Simulation summary

Compound & Space group & System & Functional & Remark & Result \\
\hline
Ta5Nb3C8 & R-3m & O substituting for C (site 1 of 4), 12.5% O & r2SCAN meta-GGA & - & lattice constant a 3.152 Å; lattice parameter c 62.69 Å; average distance from the dopant site to its 6 nearest neighbors 2.390 Å; relative variation of the volume per atom 0.677 % \\
monoclinic InSb3Se6 (010) surface & P21/m & 4.1 Å film & HSEsol & - & electron affinity 3.71 eV \\
tetragonal LaPdZnGa2 (100) surface & I-4m2 & 4.3 Å film & r2SCAN meta-GGA & - & work function Φ 3.95 eV \\
monoclinic Pt4Ni5 (110) surface & C2/m & 13.3 Å film & DFT (PBEsol) & - & net spin moment 0.57 Bohr magnetons per atom \\
Li4SeO5 & C2/c & (001) surface, 11.6 Å film & DFT (PBEsol) & - & electron affinity 2.78 eV \\
GdBi2O4Cl & P4/mmm & - & DFT (PBEsol) & - & largest single-site spin moment (m_max) 6.819 Bohr magnetons \\
tetragonal Ti2W2N3 & I4/mmm & - & HISS & - & average DOS within approximately ±0.4 eV of the Fermi level 0.256 states/eV per atom \\
triclinic Pb8S4Se3Te & P-1 & point defect V_Pb^{0} (site 2 of 4), 32-atom cell, from the pure elements & DFT (PBEsol) & - & formation energy 2.14 eV \\
cubic PtSbAs (001) surface & P213 & 9.3 Å film & rMS-RPBEl & doubtful: it includes the strain energy of another functional's geometry & surface energy per unit area 0.89 J/m2 \\
orthorhombic Y3AlN & Cmcm & - & PET-MAD-S 1.6 (machine-learned potential) & - & average volume per atom 22.2 Å^3/atom \\
Hf2V3Pt & R-3m & - & TM & - & average DOS within approximately ±0.4 eV of the Fermi level 0.860 states/eV per atom \\
tetragonal NiPdCu4Zn6 & I4/mmm & - & revTPSS & - & average DOS within approximately ±0.4 eV of the Fermi level 0.332 states/eV per atom \\
ScCuOS & P4/nmm & - & MACE-MPA-0+D3(BJ) (machine-learned potential) & - & Voigt–Reuss–Hill shear modulus 50.61 GPa; E_VRH 133.8 GPa; elastic constant C11 227.2 GPa; elastic constant C12 103.3 GPa; elastic constant C13 88.57 GPa; elastic constant C33 145.2 GPa \\
rhombohedral Mg4RhAu2Ag (11-20) surface & R-3m & 6.8 Å film & HSE06 hybrid DFT & doubtful & average DOS within approximately ±0.2 eV of the Fermi level 0.344 states/eV per atom \\
tetragonal Sr2Au4AlSn3 & P-4m2 & point defect V_Sr^{0}, 30-atom cell & HSE06 hybrid DFT & - & average DOS within approximately ±0.4 eV of the Fermi level 0.372 states/eV per atom \\
tetragonal B2PAs (110) surface & I-42d & 6.6 Å film & HSE06 hybrid DFT & - & ionization energy 6.04 eV \\
orthorhombic HfTiCrSi2 & Cmmm & - & SevenNet-0 (machine-learned potential) & doubtful: it relaxed to a cell whose proportions differ from the given one's by over 8% & E_form -0.69 eV per atom \\
monoclinic ScInS3 & P21/m & two-dimensional structure, 1 layer & HSE06+D3 & - & electron affinity 4.11 eV \\
cubic TaRhCu4 & F-43m & - & PET-OMAD-S (machine-learned potential) & - & E_form -0.15 eV per atom \\
orthorhombic Mg2C3 (001) surface & Pnnm & 9.3 Å film & DFT-LDA & - & electron affinity 2.93 eV \\
rhombohedral Ga6Ge5 & R-3c & point defect Ga_i^{0}, 44-atom cell, Ga-rich & GAM & doubtful: it includes the strain energy of another functional's geometry & formation energy 2.00 eV \\
hexagonal Nb7C3N4 & P-6m2 & - & r2SCAN+rVV10 & - & E_form -0.95 eV per atom \\
orthorhombic Sc7Si2Te2 & Imm2 & point defect Br_Te (7-fold site), 1 in 6 & HSE06 hybrid DFT & - & average DOS within approximately ±0.4 eV of the Fermi level 0.601 states/eV per atom \\
rhombohedral Ca2NH (11-20) surface & R-3m & 14.1 Å film & PET-OMat-S (machine-learned potential) & - & surface energy per unit area 1.06 J/m2 \\